Computed values

Task: estimate the DD-PBE0 result for KC2O2 (#12).
Answer: calculated electronic band gap 6.11 eV

Q: What does HSE give for Pd2Ni3Sn2 (#166)?
A: The calculated electronic band gap is 0.00 eV.

Task: estimate the HSE result for CaPbF6 (#148).
Answer: calculated electronic band gap 4.77 eV

Task: estimate the DFT-LDA result for Rb2SeCl4I2 (#139).
Answer: calculated electronic band gap 1.29 eV

Q: What does PBEsol+SOC give for Hf2Zr3MoN6 (#189)?
A: The calculated electronic band gap is 0.00 eV.

Q: What does HISS+SOC give for Ta2O5 (#12) (biaxially strained by -1% in the (100) plane)?
A: The calculated electronic band gap is 5.52 eV.
In the lab, unstrained Ta2O5 (phase not stated) shows a band gap of 3.9 eV.

Task: estimate the HSE result for Sn2C (#225).
Answer: calculated electronic band gap 0.00 eV

Q: What does DFT-LDA give for Ta5Pd2 (#139) (biaxially strained by +2.4% in the (001) plane)?
A: The calculated electronic band gap is 0.00 eV.